Within r2SCAN+rVV10, the reaction SnH4(g) → SnH3* + H* (dissociative adsorption) at the two atoms of one dimer (bare Si and bare Si) on H/Si(001)-(2×1), H-covered everywhere but the reaction site (cell cross-section 2.36 nm² parallel to the surface) is found to have a product-state bond length of the newly formed Sn–Si bond of 2.58 angstrom and a product-state bond length of the newly formed H–Si bond of 1.49 angstrom.